DFT results

Ag2CuSnTe4 [I-42m], (100) surface plane, 15.3 Å thin film / BEEF-vdW (remark: doubtful: it includes the strain energy of another functional's geometry) / surface energy 0.4 J/m²
CoCu2Al8 [C2/m], (001) surface plane, 14.9 Å thin film / r²SCAN / surface energy 1.2 J/m²
NbNiSi [P4/nmm], (100) surface, 7.1 Å film / LDA (remark: doubtful: it includes the strain energy of another functional's geometry) / surface energy 3.1 J/m²
TaW2Mo [Immm], (010) surface plane, 4.5 Å thin film / LDA (remark: doubtful: it includes the strain energy of another functional's geometry) / surface energy 3.5 J/m²
Ti2Cr2CN3 [R-3m], (11-20) surface, 5.9 Å film / LDA (remark: doubtful: it includes the strain energy of another functional's geometry) / surface energy 2.6 J/m²
orthogersdorffite (nickel arsenic sulfide), (100) surface plane, 5.6 Å thin film / r²SCAN / surface energy 0.5 J/m²
YCu4As2 [P4_2/mnm], (100) surface plane, 11.0 Å thin film / r²SCAN / surface energy 1.1 J/m²
GaAl2AsSb2 [I-4m2], (100) surface plane, 6.4 Å thin film / PBEsol+D3(BJ) (remark: doubtful: it includes the strain energy of another functional's geometry) / surface energy 0.9 J/m²
MgCu6Zn6 [P6/mmm], (10-11) surface plane, 3.8 Å thin film / GGA-PBEsol / surface energy 1.4 J/m²
Nb4NiP [P4/mcc], (101) surface, 7.7 Å film / r²SCAN / surface energy 2.4 J/m²
BaAgAlH6 [F-43m], (110) surface plane, 5.4 Å thin film / PET-MAD-S 1.6 (machine-learned potential) / surface energy 0.4 J/m²
HfTaGe [P4/nmm], (001) surface, 7.4 Å film / r2SCAN+SOC / surface energy 2.2 J/m²